DFT results

Task: estimate the Boltzmann equation in PET-MAD, on a structure that the potential relaxed and DFT didn't result for wurtzite-derived Zn₃WN₄ (temperature: 300).
Answer: isotropic average of the lattice thermal conductivity κl at 300 K from MLP-based BTE calculations 45.20 W/(m·K), lattice thermal conductivity (LTC) along the highest-LTC direction, MLFF-based BTE, 300 K 46.55 W/(m·K), Boltzmann-transport lattice thermal conductivity κl along the poorest-conducting direction at 300 K from a machine-learned force field 42.82 W/(m·K), κph anisotropy ratio (max/min, 300 K, MLFF + BTE) 1.09, isotopically pure mean κL at 300 K (MLIP, BTE) 52.45 W/(m·K) and MLIP-predicted mean relative line width of the phonon modes at 300 K from the Peierls-Boltzmann equation 0.6 %

Task: estimate the Boltzmann equation in PET-MAD, on a structure that the potential relaxed and DFT didn't result for monoclinic RePCl in P2₁/c, no. 14 (temperature: 300).
Answer: isotropic average of the lattice thermal conductivity κl at 300 K from MLP-based BTE calculations 8.20 W/(m·K), lattice thermal conductivity (LTC) along the highest-LTC direction, MLFF-based BTE, 300 K 9.73 W/(m·K), Boltzmann-transport lattice thermal conductivity κl along the poorest-conducting direction at 300 K from a machine-learned force field 7.01 W/(m·K), κph anisotropy ratio (max/min, 300 K, MLFF + BTE) 1.39, isotopically pure mean κL at 300 K (MLIP, BTE) 8.32 W/(m·K) and MLIP-predicted mean relative line width of the phonon modes at 300 K from the Peierls-Boltzmann equation 0.9 %